Calculated properties

Hf$_{6}$ZrTi$_{2}$ [P6/mmm, #191], (11$\bar{2}$0) face, 9.7 Å film; optB88-vdW (remark: doubtful: it includes the strain energy of another functional's geometry); surface energy per unit area 1.87 J/m2
Zr$_{6}$AgIn [Pm$\bar{3}$, #200], $\mathrm{Mg_{In}}$ defect, 1 in 4; HSE; substitutional energy 1.61 eV
Sc$_{2}$Pd$_{3}$Sn$_{2}$ [R3m, #160], (11$\bar{2}$0) face, 9.1 Å film; LDA; E$_{vac}$ − E$_{F}$ 3.89 eV
VRuRhZn [F$\bar{4}$3m, #216]; GGA-PBEsol; electronic DOS in a window of about ±0.4 eV centered on the Fermi energy 0.487 states/eV per atom
Co4NiAl5 [P4/mmm]; GGA-PBEsol; electronic DOS in a window of about ±0.2 eV centered on the Fermi energy 0.515 states/eV per atom
HfCrPt$_{6}$ [P4/mmm, #123], $\mathrm{Y_{Hf}}$ defect, 1 in 4; LDA; electronic DOS in a window of about ±0.4 eV centered on the Fermi energy 0.893 states/eV per atom; spin polarization around the Fermi energy 53.95 %; total spin moment per cell 10.61 μ_B; highest spin moment of any atom 2.722 μ_B
Co2AlSi2 [P-3m1], (10-10) surface, 6.7 Å film; r²SCAN; electronic DOS in a window of about ±0.2 eV centered on the Fermi energy 0.475 states/eV per atom
BaCa$_{3}$Se$_{4}$ [P4/mmm, #123], (110) face, 6.1 Å film; rev-vdW-DF2; EA 2.31 eV
ZrNi4Ga [F-43m], neutral Ga-on-Zr antisite, 24-atom cell; r²SCAN; average outward relaxation of the first-neighbor shell around the defect -0.044 Å; largest displacement magnitude among host-lattice atoms 0.290 Å
MgScAu$_{2}$Si$_{2}$ [P$\bar{6}$m2, #187], $\mathrm{V_{Si}}^{0}$ defect, 24-atom cell, from the pure elements; GGA-PBEsol; formation enthalpy 2.00 eV
HfSnO$_{4}$ [P2/c, #13], (010) face, 11.5 Å film; GGA-PBEsol; surface energy per unit area 1.52 J/m2
Pd2In3 [P-3m1], (11-20) surface, 9.1 Å film; HSE; E$_{vac}$ − E$_{F}$ 4.38 eV
La3NiAl5 [P-62m]; GGA-PBEsol; ΔE$_{f}$ -0.43 eV atom⁻¹
Ni$_{2}$As [Fm$\bar{3}$m, #225], $\mathrm{Pt_{Ni}}$ defect, 1 in 16; GGA-PBEsol; electronic DOS in a window of about ±0.4 eV centered on the Fermi energy 0.792 states/eV per atom
SnGe$_{3}$Se$_{3}$Te [R3m, #160], (11$\bar{2}$0) face, 10.1 Å film; r²SCAN; computed VBM–CBM gap 0.89 eV
SrMg$_{2}$AuGa [I4mm, #107], (100) face, 4.4 Å film; LDA; E$_{vac}$ − E$_{F}$ 3.15 eV
Cd$_{5}$ZnS$_{4}$Te$_{2}$ [P3m1, #156], $\mathrm{V_{S}}^{0}$ defect (site 2 of 4), 36-atom cell, from the pure elements; PET-OMat-S (machine-learned potential); formation enthalpy 2.53 eV
InGaAl3Sb5 [Cm], (010) surface, 6.6 Å film; HSE; computed lowest direct bandgap 0.830 eV
SnBiSbTe4 [P2/m], sheet, 1 layer; LAK; IP 4.81 eV
La3GeS2 [Immm], (001) surface, 12.5 Å film; r²SCAN; average distance from each atom to its closest neighbor 2.943 Å; slab thickness d between the centres of the outermost atoms 10.44 Å; minimum interatomic distance 2.900 Å
NbNi$_{2}$ [I4/mmm, #139], $\mathrm{V_{Nb}}^{0}$ defect, 27-atom cell; AM05; electronic DOS in a window of about ±0.4 eV centered on the Fermi energy 0.884 states/eV per atom
Sn$_{2}$ZnO$_{3}$ [Pmmn, #59]; r²SCAN+D3(BJ); volume 17.0 Å^3/atom
MgCd7O8 [P3m1], Cu substituting for Cd (site 2 of 3), 1 in 21; GGA-PBEsol; substitutional energy 1.75 eV
Pd$_{2}$SnSe$_{3}$ [P$\bar{3}$m1, #164], (0001) face, 15.0 Å film; r²SCAN; average distance from each atom to its closest neighbor 2.558 Å; slab thickness d between the centres of the outermost atoms 13.39 Å; minimum interatomic distance 2.501 Å
Y$_{4}$RuCu$_{2}$Zn [R$\bar{3}$m, #166], (11$\bar{2}$0) face, 7.3 Å film; r²SCAN; electronic DOS in a window of about ±0.2 eV centered on the Fermi energy 0.746 states/eV per atom
Ti$_{5}$Fe$_{4}$Ga [P4/mmm, #123]; r²SCAN+rVV10; electronic DOS in a window of about ±0.2 eV centered on the Fermi energy 0.447 states/eV per atom
Cs$_{2}$IrBr$_{5}$ [P4/mmm, #123]; GGA-PBEsol; volume 36.0 Å^3/atom
SrCa$_{2}$Cu$_{9}$ [C2/m, #12]; PET-MAD-S 1.6 (machine-learned potential); lowest Γ-point phonon frequency excluding acoustic modes (imaginary reported as negative) 77.66 1/cm
Cs$_{2}$ThCl$_{6}$ [Fm$\bar{3}$m, #225], (111) face, 6.2 Å film; r²SCAN; computed lowest direct bandgap 5.410 eV
Cu$_{8}$P [I4/mmm, #139], (100) face, 7.6 Å film; HISS; electronic DOS in a window of about ±0.2 eV centered on the Fermi energy 0.191 states/eV per atom
Ba$_{2}$ZrSnO$_{6}$ [I4/mmm, #139], $\mathrm{H_{O}}$ defect, 1 in 18; GGA-PBEsol (remark: doubtful); substitutional energy 5.45 eV
ScV$_{2}$ [I4/mmm, #139], (110) face, 11.2 Å film; LDA; E$_{vac}$ − E$_{F}$ 4.17 eV